Calculated properties

Crystal  Space group  Case  Method  Result
Ca3BaO4  Cmmm, no. 65  -  hybrid DFT (HSE06)  longest distance from O to its first shell of neighbours 2.612 Å
C16H11BrO  P2_1/c, no. 14  under 1 GPa pressure  HSE06+D3  longest distance from O to its first shell of neighbours 1.213 Å; change in volume -7.335 %
Ga2MnSbO8  Cmmm, no. 65  under 15 GPa pressure  DFT (r2SCAN)  longest distance from O to its first shell of neighbours 1.979 Å; change in volume -5.973 %
InRbI4O12  C2, no. 5  biaxially strained by +0.5% in the (001) plane  DFT (r2SCAN)  longest distance from O to its first shell of neighbours 2.135 Å; strain normal to the (001) plane -0.312 %
NiGeO2  P1, no. 1  under 4 GPa pressure  DFT (PBEsol)  longest distance from O to its first shell of neighbours 2.120 Å; change in volume -9.601 %
Zr2SrBaO6  Imm2, no. 44  +1% uniaxial strain parallel to [100]  DFT (r2SCAN)  longest distance from O to its first shell of neighbours 2.115 Å; mean transverse strain -0.240 %
orthorhombic potassium aluminate  -  biaxially strained by -1.6% in the (001) plane  DFT (r2SCAN)  longest distance from O to its first shell of neighbours 1.759 Å; strain normal to the (001) plane 1.443 %
C2H8MgN2O4S2  P2_1/c, no. 14  under 2 GPa pressure  HSE06+D3  longest distance from O to its first shell of neighbours 0.983 Å; change in volume -11.17 %